Simulation summary

TiVSi4 (Amm2), (010) surface, 7.0 Å film | AM05 (remark: doubtful: it includes the strain energy of another functional's geometry) | surface energy γ 2.1 J m⁻²